r2SCAN with hybrid band edges gives a-Ta0.6Mg0.4O1.9/4H-SiC (remark: a learned potential made the glass; this method failed a lab check: barrier for electrons) a conduction band offset (CBO, barrier for electrons) of 0.563 eV.

r2SCAN+rVV10 with HSE06 band edges gives I4/mcm W5Si3(110) on P-4m2 AlInAs2(100) [zincblende (110)] (remark: this method failed a lab check: a barrier's change between two metals on one substrate) a Schottky barrier height for electrons of 0.39 eV and a Schottky barrier height for holes of 1.01 eV.

r2SCAN+rVV10 with HSE06 band edges predicts that Mg(0001) in contact with diamond-structured C(111) has a Schottky barrier height for electrons of 3.72 eV.

r2SCAN+rVV10 with HSE06 band edges predicts that Pnma TiSi(210) on Pmc21 ScAlN2(010) [wurtzite (10-10)] (remark: this method failed a lab check: a barrier's change between two metals on one substrate) has a Schottky barrier height for electrons of 1.92 eV and a Schottky barrier height for holes of 2.29 eV.

r2SCAN+rVV10 with HSE06 band edges gives Ti3AlN(110) [Pm-3m] deposited on AlWO4(20-1) [C2/m] (remark: this method failed a lab check: a barrier's change between two metals on one substrate) a Schottky barrier height for electrons of 0.33 eV and a Schottky barrier height for holes of 2.00 eV.

r2SCAN+rVV10 with HSE06 band edges gives 1L WSSe (Se side down) in contact with Ru(11-20) (remark: this method failed a lab check: a barrier's change between two contacts, against spectra) a Schottky barrier height for electrons of 1.046 eV and a Schottky barrier height for holes of 0.884 eV.

r2SCAN+rVV10 with HSE06 band edges gives 1L WSe2 in contact with Ta2Se (remark: this method failed a lab check: a barrier's change between two contacts, against spectra) a Schottky barrier height for electrons of 0.425 eV and a Schottky barrier height for holes of 1.324 eV.

r2SCAN+rVV10 with HSE06 band edges gives Sr(10-10) [P63/mmc] deposited on Cs2O(0001) [R-3m] (remark: this method failed a lab check: a barrier's change between two metals on one substrate) a Schottky barrier height for electrons of 1.57 eV and a Schottky barrier height for holes of 0.69 eV.

r2SCAN with HSE06 band edges predicts that AlGaAs2(110) with a VAu2 overlayer (remark: this method failed its lab check) has a Schottky barrier height for electrons of 1.01 eV and a Schottky barrier height for holes of 0.73 eV.

r2SCAN with HSE06 band edges predicts that Ge(001) with a Zr2Ag overlayer (remark: this method failed its lab check) has a Schottky barrier height for electrons of 0.47 eV and a Schottky barrier height for holes of 0.18 eV.

r2SCAN+rVV10 with HSE06 band edges gives Ag(111) in contact with ZnAl2O4(001) a Schottky barrier height for electrons of 2.48 eV.

r2SCAN+rVV10 with HSE06 band edges gives CuS2(110) [Pa-3] deposited on GaN(11-20) [P63mc] (remark: this method failed a lab check: a barrier's change between two metals on one substrate) a Schottky barrier height for electrons of 1.58 eV and a Schottky barrier height for holes of 1.62 eV.

r2SCAN with HSE06 band edges predicts that α-Ga2O3(0001) with a Fe overlayer (remark: this method failed its lab check) has a Schottky barrier height for electrons of 1.05 eV and a Schottky barrier height for holes of 3.57 eV.

r2SCAN+rVV10 with HSE06 band edges predicts that Sn(100) on Ca-ended CaZrO3(010) (orthorhombic perovskite structure) has a Schottky barrier height for electrons of 1.63 eV.

r2SCAN with HSE06 band edges predicts that Ti3Ga on InAlAs2(001) (remark: this method failed its lab check) has a Schottky barrier height for electrons of 0.32 eV and a Schottky barrier height for holes of 1.04 eV.

r2SCAN with HSE06 band edges predicts that AlGaSb2(001) with a La overlayer (remark: this method failed a lab check: a barrier's change between two contacts on one III–V crystal; this method failed a lab check: a barrier's change between two nitrides or other such compounds on Si or Ge) has a Schottky barrier height for electrons of 0.00 eV and a Schottky barrier height for holes of 0.85 eV.

r2SCAN+rVV10 with HSE06 band edges predicts that Pm-3m TiRu(100) on P4/nmm AgLaOS(001) (remark: this method failed a lab check: a barrier's change between two metals on one substrate) has a Schottky barrier height for electrons of 0.07 eV and a Schottky barrier height for holes of 2.32 eV.

r2SCAN with HSE06 band edges gives ZnO(000-1) with a Pt5Ga3 overlayer (remark: this method failed its lab check) a Schottky barrier height for electrons of 0.36 eV and a Schottky barrier height for holes of 2.14 eV.

r2SCAN with HSE06 band edges predicts that NiZn on Ga2AsSb(110) (remark: this method failed its lab check) has a Schottky barrier height for electrons of 0.12 eV and a Schottky barrier height for holes of 0.29 eV.

r2SCAN+rVV10 with HSE06 band edges gives Au(111) in contact with rutile-structured SiO2(100) a Schottky barrier height for electrons of 2.90 eV. In the lab, Au on SiO2 (amorphous) shows a Schottky barrier for electrons of 4.2 eV (film, metal-SiO2-Si(100) tunnel diodes, oxide 2-4 nm, mean value, C-V curves).

r2SCAN+rVV10 with HSE06 band edges gives LiPd(10-10) [P-6m2] deposited on PbTiO3(100) [P4mm] (remark: this method failed a lab check: a barrier's change between two metals on one substrate) a Schottky barrier height for electrons of 0.38 eV and a Schottky barrier height for holes of 2.48 eV.

r2SCAN+rVV10 with HSE06 band edges gives PdTe2(0001) [P-3m1] deposited on CaAgP(10-10) [P-62m] (remark: this method failed a lab check: a barrier's change between two metals on one substrate) a Schottky barrier height for electrons of 0.17 eV and a Schottky barrier height for holes of -0.03 eV.

r2SCAN with HSE06 band edges predicts that 6H-SiC(000-1) with an Au2Pb overlayer (remark: this method failed its lab check) has a Schottky barrier height for electrons of 1.49 eV and a Schottky barrier height for holes of 1.42 eV.

r2SCAN with HSE06 band edges gives Si(110) with a CoSi overlayer, with Ga segregation (remark: this method failed its lab check) a Schottky barrier height for electrons of 0.63 eV and a Schottky barrier height for holes of 0.49 eV.